Simulation summary

formula	case	method	remark	ΔE_B(Al 2p3/2) relative to the substrate line [eV]
AlN (0001) face with adsorbed fluorine (F/top-layer Al atomic ratio = 0.75)	surface Al atom (bonded to 3 N, and to Cl of the adsorbate; 1.7 Å below the adsorbate-free surface's top heavy atom) beside intact adsorbed HCl, areal coverage of 1.00 per square nanometer	HSE06 ΔSCF on r2SCAN+rVV10 geometries	its lab check passed, but had no case like this; the slab has an unscreened polarization field; the slab's own field lowers the top's lines by roughly 0.55 eV against the substrate's; at best metastable, as a reacted form is lower; a bond of the surface opens	0.45
hydroxylated (0001) surface of α-Al2O3 with a bridging OH density of 15.3 nm⁻²	Al atom (in CH3Al; bonded to C, and to 3 O of the surface) of the adsorbed product of the step O-H* + O-AlMe2* → (O)2AlMe* + CH4 (earlier: AlMe3 monomer binds at O-H and loses Me as CH4), areal coverage of 0.73 per square nanometer	HSE06 ΔSCF on r2SCAN+rVV10 geometries	its lab check passed, but had no case like this; the product may have lower forms	-0.23